Compound & Case & Method & Remark & Excess specific resistance relative to the clean boundary [fΩ m²] & Areal resistance [fΩ m²] & Average probability of electron reflection [%] & Area-normalised Landauer conductance, G/A [×10¹⁵ S/m²] \\
\hline
Ti on the Si site at the (111) twin boundary in MnP-type NiSi & 2.63 solutes per nm² of boundary & LAK + Landauer transport & the same calculation in r2SCAN missed its lab check on pure metals' clean boundaries; the solute changed the boundary's structure; may not be converged & 0.47 & 2.09 & 56.0 & 0.2674 \\
fluorine at the (001) twist boundary (Σ5) of fcc iridium & substitutional solute on the Ir site, 2.71 atoms nm⁻² & LAK + Landauer transport & the same calculation in r2SCAN missed its lab check on pure metals' clean boundaries; the solute changed the boundary's structure; may not be converged & 0.17 & 0.794 & 61.3 & 0.7718 \\